First-principles data

Task: estimate the PBE+U result for RbAgCrF6 (Imma).
Answer: formation enthalpy -2.55 eV/atom

Task: estimate the MACE-MPA-0 (machine-learned potential) result for tetragonal Ge2 Pd1 Pt1 (P4mm).
Answer: formation enthalpy -0.38 eV/atom

Q: What does BLYP give for tetragonal Hf1 N4 V1 Zr2 (P4mm) (remark: doubtful: it includes the strain energy of another functional's geometry)?
A: The formation enthalpy is -1.46 eV/atom.

Task: estimate the DFT-PBEsol result for Pb2SSeTe2 (C2/m) (remark: doubtful: it includes the strain energy of another functional's geometry).
Answer: formation enthalpy 0.01 eV/atom

Task: estimate the DFT-r2SCAN result for Ti3V3Al2C4 (P3m1).
Answer: formation enthalpy -0.79 eV/atom

Task: estimate the MACE-MPA-0 (machine-learned potential) result for tetragonal Al1 Bi2 Lu1 O6 (P4/mmm).
Answer: formation enthalpy -2.10 eV/atom

Q: What does DFT-PBEsol give for epsilon-molybdic oxide (remark: doubtful: it includes the strain energy of another functional's geometry)?
A: The formation enthalpy is -1.94 eV/atom.
When MoO3 (orthorhombic MoO3 type, Pnma) is measured, the formation enthalpy is -180.3 kcal/mol (298 K).

Task: estimate the PET-OMat-S (machine-learned potential) result for monoclinic Al2 B1 Ga1 N4 (Pm).
Answer: formation enthalpy -0.95 eV/atom

Task: estimate the DFT-PBEsol result for tetragonal Al2 O6 Pb1 Sn1 (P4/mmm).
Answer: formation enthalpy -1.90 eV/atom

Q: What does DFT (LDA) give for VTi3Si3Ge (Pm)?
A: The formation enthalpy is -0.70 eV/atom.

Task: estimate the DFT-PBEsol result for hexagonal ordered Sc0.75Al0.25N (P-6m2).
Answer: formation enthalpy -1.71 eV/atom

Q: What does DFT-PBEsol give for tetragonal ordered Sc0.5Al0.5N (I-42d)?
A: The formation enthalpy is -1.50 eV/atom.